Simulation summary

At the r2SCAN ΔSCF on r2SCAN+rVV10 geometries level, a surface Si atom (bonded to 3 Si; 2.7 Å below the adsorbate-free surface's top heavy atom; one of 2 alike) beside intact adsorbed CH2 on 2×1-reconstructed Si(100) slab with both atoms of every dimer singly H-terminated (θ = 0.85 nm⁻²) (remark: at best metastable, as a reacted form is lower; a bond of the surface opens; less sure, as electrons probably drifted into a level that the hole pulls down) shows a BE(Si 2p3/2) relative to E_vac of the surface prior to adsorption (single-line experimental calibration) of 103.44 eV, a Si 2p3/2 CLS relative to the substrate component of -0.41 eV and a final-state term of ΔEB(Si 2p3/2) relative to the substrate peak of -0.47 eV.

At the r2SCAN ΔSCF on r2SCAN+rVV10 geometries level, a surface Si atom (bonded to 4 Ti and 2 Si, and to Al of the adsorbate; 0.1 Å below the adsorbate-free surface's top heavy atom) beside intact adsorbed AlMe2Cl on bare C54-TiSi2(001) (coverage 0.64 per nm²) (remark: its lab check passed, but had no case like this; the thin slab distorts; the surface is metastable, as it has a lower form; at best metastable, as a reacted form is lower) shows a Si 2p3/2 binding energy (referenced to the Fermi level, calibrated to one measured line) of 98.90 eV, a Si 2p3/2 CLS relative to the substrate component of -0.07 eV, a Si 2p3/2 XPS shift due to initial-state effects, measured from the substrate's own peak of 0.00 eV and a final-state term of ΔEB(Si 2p3/2) relative to the substrate peak of -0.07 eV.

According to PBEsol ΔSCF on r2SCAN+rVV10 geometries, a Si atom (in Cl2HSi; bonded to H and 2 Cl, and to Si of the surface) of reacted SiHCl3 (split into Cl2HSi (on Ni and Si) and Cl (on Si)) on clean NiSi(010) (Pnma setting, b the shortest axis) (θ = 0.89 nm⁻²) (remark: its lab check passed, but had no case like this; the thin slab distorts; the surface is metastable, as it has a lower form; other products may be lower) has a Si 2p3/2 binding energy (referenced to the Fermi level, calibrated to one measured line) of 101.34 eV and a Si 2p3/2 CLS relative to the substrate component of 1.58 eV.

At the PBEsol ΔSCF on r2SCAN+rVV10 geometries level, a surface Si atom (bonded to 2 O and C, and to O of the adsorbate; 1.9 Å below the adsorbate-free surface's top heavy atom) beside reacted OH (bonded to the surface, from which CH3 came loose) on am-SiO2 with a surface concentration of 4.1 Si-CH3 moieties per nm² (θ = 0.69 nm⁻²) (remark: its lab check passed, but had no case like this; one small patch, and a learned potential made the glass; other products may be lower) shows a BE(Si 2p3/2) relative to E_vac of the surface prior to adsorption (single-line experimental calibration) of 107.29 eV and a Si 2p3/2 CLS relative to the substrate component of -0.55 eV.

At the PBEsol ΔSCF on r2SCAN+rVV10 geometries level, a Si atom (in C5H15N2Si; bonded to 2 N and C, and to N of the surface) of the adsorbed product of the step N-H* + SiMe2(NMe2)2 → N-SiMe(NMe2)2* + CH4 on β-Si3N4(0001) with 6.0 NH2 and 6.0 NH per nm² (coverage 0.67 per nm²) (remark: its lab check passed, but had no case like this; the product may have lower forms) shows a BE(Si 2p3/2) relative to E_vac of the surface prior to adsorption (single-line experimental calibration) of 104.93 eV and a Si 2p3/2 CLS relative to the substrate component of 0.38 eV.

At the PBEsol ΔSCF on r2SCAN+rVV10 geometries level, a surface Si atom (bonded to 3 Co and 2 Si, and to Cl and Mo of the adsorbate; 0.1 Å above the adsorbate-free surface's top heavy atom) beside intact adsorbed MoO2Cl2 on clean CoSi2(111) surface with Si–Co–Si trilayer termination (θ = 0.91 nm⁻²) (remark: its lab check passed, but had no case like this; partly dissociated, with a bond stretched by over 18%) shows a Si 2p3/2 binding energy (referenced to the Fermi level, calibrated to one measured line) of 99.84 eV and a Si 2p3/2 CLS relative to the substrate component of 0.27 eV.

According to r2SCAN ΔSCF on r2SCAN+rVV10 geometries, a Si atom (bonded to N and 3 C) of intact adsorbed SiMe3(NMe2) on Ru(0001) surface with a 1/4 ML p(2×2) oxygen adlayer in hcp hollow sites (θ = 0.99 nm⁻²) (remark: its lab check passed, but had no case like this; the hole is probably overscreened in this small cell) has a Si 2p3/2 binding energy (referenced to the Fermi level, calibrated to one measured line) of 100.66 eV.